Computed values

| crystal | symmetry | case | method | result | experimental value |
|---|---|---|---|---|---|
| AlB2GaN4 | Amm2, orthorhombic | uniaxially strained by +1% along [100] | PBEsol | min. optical phonon freq. at Γ (imag. as negative) 197.7 cm-1; mean high-frequency relative permittivity 5.163; polarization-averaged long-wavelength refractive index 2.272 | - |
| BN2Sc | R3m, rhombohedral | - | PET-MAD-S 1.6 (machine-learned potential) | min. optical phonon freq. at Γ (imag. as negative) 55.05 cm-1 | - |
| W3MoIr2Cu2 | Pm | - | SevenNet-l3i5 (machine-learned potential) | min. optical phonon freq. at Γ (imag. as negative) 57.66 cm-1 | - |
| tin silicide SnSi3 | Pmn21, orthorhombic | - | GFN1-xTB (tight binding) | min. optical phonon freq. at Γ (imag. as negative) 40.39 cm-1 | - |
| GeSi | P3m1, trigonal | at 2 GPa | MACE-MPA-0 (machine-learned potential) | min. optical phonon freq. at Γ (imag. as negative) 61.58 cm-1 | - |
| Se | P3121 | - | PET-OMAD-S+D3(BJ) (machine-learned potential) | min. optical phonon freq. at Γ (imag. as negative) 123.9 cm-1 | - |
| TlIn3As4 | P3m1 | - | GFN1-xTB (tight binding) | min. optical phonon freq. at Γ (imag. as negative) 18.15 cm-1 | - |
| hexagonal diamond Si | P63/mmc | -0.5% biaxial strain in the (10-10) plane | LAK | min. optical phonon freq. at Γ (imag. as negative) 131.4 cm-1 | - |
| PbSiP2 | P3m1 | - | PBE+D3 | min. optical phonon freq. at Γ (imag. as negative) 60.71 cm-1 | - |
| NbP | I41md | -3% biaxial strain in the (001) plane, other dimensions held | MACE-MPA-0 (machine-learned potential) | min. optical phonon freq. at Γ (imag. as negative) 166.9 cm-1 | - |
| intermetallic BaCaMg4Bi4 | P2/m, monoclinic | - | PET-OMat-S (machine-learned potential) | min. optical phonon freq. at Γ (imag. as negative) 45.24 cm-1 | - |
| hafnium vanadium nitride HfVN2 | P-6m2, hexagonal | - | SevenNet-0 (machine-learned potential) | min. optical phonon freq. at Γ (imag. as negative) 104.6 cm-1 | - |
| HgSeTeZn | R3m, rhombohedral | - | PET-OMat-S (machine-learned potential) | min. optical phonon freq. at Γ (imag. as negative) 30.53 cm-1 | - |
| aluminum arsenide AlAs | - | -1.5% isotropic strain within the (001) plane | PBE | min. optical phonon freq. at Γ (imag. as negative) 351.2 cm-1; mean high-frequency relative permittivity 9.453; polarization-averaged long-wavelength refractive index 3.075 | unstrained AlAs (zinc-blende, F-43m): electronic permittivity 8.2; unstrained AlAs (zincblende, F-43m): refractive index 3.178 (at 573 nm) |
| intermetallic NiCu4 | R-3m, rhombohedral | - | EAM (force field) | min. optical phonon freq. at Γ (imag. as negative) 66.94 cm-1 | - |
| AsTe | Fm-3m | +2.4% uniaxial strain along [111] | PBE | min. optical phonon freq. at Γ (imag. as negative) 132.4 cm-1 | - |